DFT results

r²SCAN+rVV10//rev-vdW-DF2 run on CHCHCHCHC* + O* → CCHCHCHC* + OH* step on the (10-15) surface of Ru (remark: the same calculation in rev-vdW-DF2 missed its lab check) finished: activation barrier from the separately adsorbed reactants = 1.53 eV
RPBE//rev-vdW-DF2 run on CCHCHCHCHCC* + O* → CCHCHCCHCC* + OH* step on the (110) surface of Mo finished: activation barrier from the separately adsorbed reactants = 1.69 eV